Computed values

We ran r2SCAN+rVV10 on polar orthorhombic (Pca21) HfO₂ with Ba on 6.25% of the cation sites and Ta on 12.5% of the cation sites (zero stress, one Hf₂₆Ta₄Ba₂O₆₄ SQS supercell, coherent switching, oxygen moving across the cation planes, Pbcm pathway) and found that its V‡ per cation site is 33.48 Å3 and its theoretical VBM–CBM gap (at the transition state) is 3.64 eV.
When Ti-doped polar orthorhombic HfO₂ (Pca2₁) with Ti on 6.25% of cation sites (epitaxially strained to the (001) plane of the polar phase at +1% biaxial strain, in its own lowest-energy orientation, single Hf₃₀Ti₂O₆₄ SQS) is calculated with r2SCAN+rVV10, the V per cation is 33.13 Å3 and the average in-plane normal stress, (σ1 + σ2)/2, tension positive is 2.5 GPa.